Simulation summary

SevenNet-l3i5 (machine-learned potential) predicts that cubic Co3Ga [#221] (-2% biaxial strain in the (001) plane) has a volume of 11.5 Å³ per atom.
DFT (PBEsol) gives tetragonal Pt3AgCd2 [#123] a density of states within about 0.2 eV of the Fermi level of 0.332 states/eV per atom, a shear modulus (Hill average) of 55.66 GPa, a Young's modulus (Hill average) of 151.1 GPa, an elastic constant C11 of 268.3 GPa, an elastic constant C12 of 103.7 GPa and an elastic constant C13 of 157.8 GPa.
PET-OMat-S (machine-learned potential) gives tetragonal Ti2ZnGa [#123] (+3.6% biaxial strain in the (001) plane) a volume of 16.0 Å³ per atom.
DFT (PBEsol) gives Li3PSe4 [Pmn21] (-1.6% biaxial strain in the (010) plane) (remark: doubtful) a mean electron mass of 0.61 electron masses.
PET-OMAD-S (machine-learned potential) predicts that cubic ZrPt7 [#225] has a shear modulus (Hill average) of 77.88 GPa, a Young's modulus (Hill average) of 211.0 GPa, an elastic constant C11 of 312.0 GPa, an elastic constant C12 of 206.3 GPa, an elastic constant C44 of 101.0 GPa and a Poisson's ratio (Hill average) of 0.354.
PET-MAD-S 1.6 (machine-learned potential) predicts that Mg3Cd4Se7 [R3m] has a lowest optical phonon at the zone centre (negative if imaginary) of 20.94 cm⁻¹.
GLLB-SC gives NaCdI3 [R-3] (+2% biaxial strain in the (0001) plane, other dimensions held) a calculated smallest direct gap of 4.005 eV.
PBEsol+SOC gives Fe3Al [Fm-3m] (-1.2% uniaxial strain along [111]) a density of states within about 0.2 eV of the Fermi level of 0.899 states/eV per atom, a largest spin moment on one atom of 2.286 μB and a largest orbital moment on one atom, in size of 0.058 μB. Experiment gives unstrained Fe3Al (D03, Fm-3m) an ordered moment of 2.14 μB (for Fe, the other Fe site, not Fe1).